{"compound": "the gas-phase dissociative ionization e⁻ + SiCl3(OiPr) → SiCl3 + OiPr⁺ (rearranged) + 2 e⁻", "method": "CCSD(T)//ωB97X-D3(BJ)", "remark": "not checked against measurements", "thermodynamic threshold (T = 0 K) [eV]": 10.90}
{"compound": "α-Ga₂O₃ (R-3c) with Hf at 6.25% of the Ga positions and a dopant density of 2.6 × 10²¹ /cm³", "system": "periodic neutral impurities, r2SCAN lattice of the undoped host, spin-orbit coupling neglected", "method": "TASK on r2SCAN geometries", "remark": "not checked against measurements", "electron–dopant scattering potential (rms matrix element × cell volume) for states 0.86 Å⁻¹ apart and 1.91 eV from the band edge [eV Å³]": 24}
{"compound": "amorphous In-Zn oxide (In:Zn = 1:1)", "system": "O atom (bonded to 3 In and 2 Zn; 3.95 Å from the defect) at interstitial H (charge +1; as a hydroxyl; nearest metals In at 2.6 Å, Zn at 2.6 Å, In at 2.6 Å, In at 2.7 Å and In at 3.2 Å)", "method": "r2SCAN meta-GGA", "remark": "such values missed their lab check; a learned potential made the glass", "¹⁷O quadrupole coupling C_Q (eQV_zz/h) [MHz]": 1.19, "EFG asymmetry parameter η": 0.22}
{"compound": "monoclinic zirconia", "system": "pair made of a Si dopant on a Zr site and the H interstitial, charge 0, spin 1/2, about C1 symmetry, nucleus: O with 1 Si at 1.66 Å and 2 Zr at 2.15 to 2.20 Å, 1.66 Å from the atom with the most spin", "method": "DD-PBE0 on HSE06 geometries", "remark": "this charge is never the stable one", "isotropic hyperfine parameter a for ¹⁷O [MHz]": -55.0, "anisotropic part b of the ¹⁷O hyperfine interaction (A∥ = a_iso + 2b) [MHz]": -13.1, "nuclear quadrupole coupling constant of ¹⁷O [MHz]": -2.85, "net spin within the atom's Voronoi cell [electrons]": 0.075}